First-principles data

We ran HSE06 hybrid DFT on Cd4S3Te (Pmm2) and found that its calculated E_gap is 1.4 eV.
We ran r2SCAN meta-GGA on a silicon(001) slab (21.8 Å layer with hydrogen surface passivation) (remark: doubtful: it includes the strain energy of another functional's geometry) and found that its surface energy referenced to the bulk and molecular H₂ is 0.530 J m⁻².
When F4 Mg1 N4 Sc4 Zn1 (F4̄3m) is calculated with HSEsol, the calculated E_gap is 2.9 eV.
We ran DFT (PBE) on the (110) surface of TiNiSi (F-43m) (7.9 Å film) and found that its nearest-neighbor distance averaged over all atoms is 2.339 angstrom, its vertical distance between the film's topmost and bottommost nuclei is 5.901 angstrom and its shortest interatomic contact is 2.304 angstrom.
When P_O (next to 3 Cd and 3 Mg) in Cd1 Mg2 O3 (P3̄m1) (substitution level 1/12) is calculated with r2SCAN meta-GGA, the energy of substitution is 6.9 eV.
When Sn_Ni (site 2 of 2) in Mg1 Ni4 S8 (R3̄m) (substitution level 1/8) is calculated with DFT (PBE), the energy of substitution is 0.2 eV.
When N_O (next to 1 Hf and 1 Zr) in Hf1 O8 Zr3 (I4̄2m) (substitution level 1/16) is calculated with HSE06@PBE (remark: doubtful), the net spin magnetisation per cell is 1 μB.
When an Al1 Ga1 N2(100) slab (Pmn2₁) (4.8 Å slab) is calculated with DFT (PBE), the calculated E_gap is 1.6 eV.
We ran DFT-LDA on N2 Ti1 Zr1 (R3̄m) and found that its electronic density of states near the Fermi level (within about 0.4 eV) is 0.364 states/eV per atom.
We ran DFT (PBE) on titanium orthosilicate (I4̄) and found that its length of lattice vector a is 5.637 angstrom and its lattice parameter c is 7.973 angstrom.
When neutral Oᵢ in As1 In3 P2 (I4̄m2) (30 atoms per supercell, pure elements as reference) is calculated with DFT (PBE), the defect formation energy is -1.4 eV.
When neutral Alᵢ in Al1 In1 N2 (I4̄2d) (simulation box of 32 atoms) is calculated with DFT (PBEsol), the calculated maximum gap around the Fermi energy is 1.323 eV and the calculated gap between the highest occupied and lowest unoccupied levels is 0.000 eV. As measured, Al0.5In0.5N (alloy, wurtzite, P63mc) has an optical gap of 2.56 eV (film, sputtered on sapphire, degenerate n-type 10^20-10^21 cm-3, Burstein-Moss shifted).
When neutral v_Nb in Nb1 Se4 V1 (P6̄m2) (simulation box of 24 atoms) is calculated with PBE+D3(BJ), the average outward displacement of the defect's nearest neighbors is -0.023 angstrom and the maximum change in position of a host atom is 0.070 angstrom.
When a sheet of rhombohedral CrCl3 (R-3) (2 layers) is calculated with rev-vdW-DF2, the hole effective mass (harmonic mean over directions) is 2.793 mₑ and the largest atomic spin magnetic moment is 2.843 μB.
We ran DFT (PBE) on neutral Taᵢ in Nb1 O5 Ta1 (Pm) (28 atoms per supercell, pure elements as reference) (remark: doubtful: it includes the strain energy of another functional's geometry) and found that its defect formation energy is 1.8 eV.
We ran DFT (PBE) on Al8 K1 La1 (C2/m) (remark: doubtful) and found that its electronic density of states near the Fermi level (within about 0.2 eV) is 0.265 states/eV per atom.
When a hcp yttrium(101̄0) slab (P6₃/mmc) (12.5 Å slab) is calculated with rVV10, the electronic density of states near the Fermi level (within about 0.2 eV) is 1.950 states/eV per atom.
When the (001) surface of B20 MnSi (P213) (9.0 Å film) is calculated with RPBE, the electronic density of states near the Fermi level (within about 0.2 eV) is 0.564 states/eV per atom, the spin polarisation near the Fermi level is -26.35 % and the largest atomic spin magnetic moment is 2.917 μB.
When Ga1 In5 N6 (Pmm2) is calculated with PBE0, the calculated maximum gap around the Fermi energy is 0.317 eV and the calculated gap between the highest occupied and lowest unoccupied levels is 0.317 eV.
We ran SevenNet-l3i5 (machine-learned potential) on As1 Fe1 S1 Y1 (P4/nmm) (remark: doubtful: it relaxed to a cell whose proportions differ from the given one's by over 8%) and found that its volume is 18 Å³/atom.
We ran DFT (PBE) on a Co1 Mn2 Ni1(110) slab (P4/mmm) (6.1 Å slab) and found that its total magnetic moment per atom is 2.1 μ_B/atom.
When Zn_Al (site 1 of 3) in Al3 Ga1 O6 (Cm) (substitution level 1/9) is calculated with r2SCAN meta-GGA, the net spin magnetisation per cell is 1 μB and the largest atomic spin magnetic moment is 0.144 μB.
When an Al1 Ga1 In1 P3(112̄0) slab (P3m1) (5.9 Å slab) is calculated with PET-OMat-S (machine-learned potential), the surface energy γ is 0.7 J m⁻².
When the (10-10) surface of wurtzite GaN (P63mc) (5.5 Å film) is calculated with DFT (PBE) (remark: doubtful: it includes the strain energy of another functional's geometry), the surface energy γ is 1.7 J m⁻².
When an As5 Ga2 In3(010) slab (Cm) (6.4 Å slab) is calculated with DFT (PBE), the nearest-neighbor distance averaged over all atoms is 2.543 angstrom, the vertical distance between the film's topmost and bottommost nuclei is 4.840 angstrom and the shortest interatomic contact is 2.456 angstrom.
We ran r2SCAN+rVV10 on a (101̄0)-oriented film of aluminum arsenide (roughly 14 angstroms thick) and found that its E_vac − E_VBM is 5.6 eV.
When neutral V_N (site 3 of 3) in N6 Sc5 Y1 (P3̄m1) (36 atoms per supercell, pure elements as reference) is calculated with MACE-MPA-0 (machine-learned potential), the defect formation energy is 3.1 eV.
When a neutral O vacancy (site 7 of 8) in HfZr2TiO8 (Cm) (36-atom cell, from the pure elements) is calculated with SevenNet-0 (machine-learned potential), the defect formation energy is 5.4 eV.
When Hf1 S8 Ti2 Zr1 (P2) is calculated with GFN1-xTB (tight binding), the isotropic shear modulus μ (Hill approximation) is 38.40 GPa, the Young's modulus (Voigt–Reuss–Hill average) is 98.14 GPa and the largest normal-mode wavenumber at the simulation cell's Brillouin-zone center is 371.3 cm-1.
When neutral V_N (site 7 of 8) in Ge1 N4 Si2 (Pm) (simulation box of 28 atoms) is calculated with DFT (PBE), the average outward displacement of the defect's nearest neighbors is -0.090 angstrom and the maximum change in position of a host atom is 0.155 angstrom.
We ran r2SCAN meta-GGA on a diiron boride(101) slab (I4/mcm) (6.4 Å slab) and found that its calculated E_gap is 0.0 eV. Experiment gives bulk Fe2B (I4/mcm) a band gap of 0 eV (a metal, no gap).
When Pd8GeSi7 (Pm) is calculated with PET-MAD-S 1.6 (machine-learned potential), the heat of formation is -0.5 eV atom⁻¹.